Calculated properties

According to dielectric-dependent r2SCAN hybrid on r2SCAN geometries, substitutional Pd on the Si site at the 90° Shockley partial dislocation in Si (space group Fd-3m) (Burgers vector 1/6⟨112⟩, line along ⟨110⟩, glide plane (111), core structure: glide set, with the single-period reconstruction, one defect per 15.4 Å of line) (remark: the same calculation in r2SCAN missed its lab check) has a binding energy to the dislocation in charge state 0 (positive = attractive) of 1.82 eV.